Within SCAN, Au2S in Pn-3m is found to have a calculated band gap of 2.33 eV.